Simulation summary

formula & space group & method & result \\
\hline
Ca5P3 & #193 & DFT (r2SCAN) & net magnetic moment μ 0.12 Bohr magnetons per atom \\
triclinic LiTiO(PO4) & - & DFT (r2SCAN) & mean atoms-in-molecules (AIM) basin volume for Li 3.3 Å³; mean atoms-in-molecules (AIM) basin volume for Ti 6.9 Å³; mean atoms-in-molecules (AIM) basin volume for P 2.7 Å³; mean atoms-in-molecules (AIM) basin volume for O 14.7 Å³ \\